Simulation summary

[HSE06] H_i near the SiO2/Al0.25Ga0.75N interfaces (polar faces of Al0.25Ga0.75N), 2.4 Å into the amorphous SiO2 from interface 2, the N face, (000-1), of Al0.25Ga0.75N against SiO2, bonded to 1 O at charge +1, bonded to 1 Ga at charge -1 (remark: one site in one model; shallow levels aren't counted; its depth differs with its charge): thermodynamically stable charge state for EF at the Al0.25Ga0.75N valence band maximum = 1 e, stable charge state at the CBM of Al0.25Ga0.75N = -1 e
[HSE06] Si dangling-bond site backed by three N and substituted with P, near the interface of Si3N4 on the polar orientations of Al0.25Ga0.75N, 5.1 Å into the amorphous Si3N4 from interface 2, the N face, (000-1), of Al0.25Ga0.75N against Si3N4 (remark: one site in one model; shallow levels aren't counted; the defect moves or rebonds away from this site): thermodynamically stable charge state for EF at the Al0.25Ga0.75N valence band maximum = 2 e, stable charge state at the CBM of Al0.25Ga0.75N = -1 e